Calculated properties

crystal  space group  functional  ρ(300 K) for 8 nm × 8 nm wire from r2SCAN [μΩ-cm]
orthorhombic Al3GaSc  No. 65  DFT-r2SCAN  23.4
LiPdCu2  P4/mmm  DFT-r2SCAN  13.3
cubic Ca2CdIn  No. 225  DFT-r2SCAN  29.5
orthorhombic ordered Mg0.4Zn0.6Pd  No. 65  DFT-r2SCAN  10.5
monoclinic ordered Ga0.75Al0.25  No. 8  DFT-r2SCAN  20.8
tetragonal Os2Si2Th  No. 139  DFT-r2SCAN  23.0
monoclinic CsPbPd  No. 11  DFT-r2SCAN  51.7
tetragonal CaN2NaNi2  No. 115  DFT-r2SCAN  4.4
tetragonal B3LaMgSi  No. 139  DFT-r2SCAN  39.0
o-MAX AlC2Mo2Ti  -  DFT-r2SCAN  55.6
tetragonal Cd2Rb2SbSn  No. 99  DFT-r2SCAN  33.9
CaLa2SbPo2  P-3m1  DFT-r2SCAN  57.9